Simulation summary

Task: estimate the DFT-PBEsol result for orthorhombic TcCo$_{2}$Pt (Cmcm).
Answer: theoretical band gap 0.00 eV

Q: What does hybrid DFT (HSE06) give for orthorhombic V$_{2}$SiO$_{4}$ (Fddd)?
A: The theoretical band gap is 3.09 eV.

Task: estimate the r²SCAN+U result for monoclinic CsTlFeCrVO$_{5}$(PO$_{4}$) (C2/m).
Answer: theoretical band gap 1.84 eV

Q: What does DFT (r2SCAN) give for tetragonal ZnGeSb$_{2}$ (P-4m2)?
A: The theoretical band gap is 0.00 eV.

Q: What does DFT (r2SCAN) give for tetragonal MgGaTi$_{6}$N$_{8}$ (P4mm) (no spin)?
A: The theoretical band gap is 0.00 eV.

Task: estimate the DFT (r2SCAN) result for hexagonal Mo$_{3}$GaC$_{2}$ (P-6m2).
Answer: theoretical band gap 0.00 eV

Task: estimate the r²SCAN+U result for orthorhombic Ti$_{2}$Si$_{2}$O$_{7}$ (Fdd2).
Answer: theoretical band gap 2.12 eV

Task: estimate the DFT (r2SCAN) result for hexagonal YNi$_{2}$ (P6$_{3}$/mmc).
Answer: theoretical band gap 0.00 eV

Q: What does DFT (r2SCAN) give for LiCa3IrO6 (R-3c)?
A: The theoretical band gap is 0.26 eV.

Q: What does r²SCAN+U give for monoclinic Ni$_{2}$In$_{2}$O$_{5}$ (P2/c)?
A: The theoretical band gap is 1.66 eV.

Task: estimate the DFT (r2SCAN) result for tetragonal Sc$_{3}$MgSi (I4/mcm).
Answer: theoretical band gap 0.00 eV

Q: What does r²SCAN+rVV10 give for orthorhombic LiYZrON$_{2}$ (Imm2)?
A: The theoretical band gap is 2.08 eV.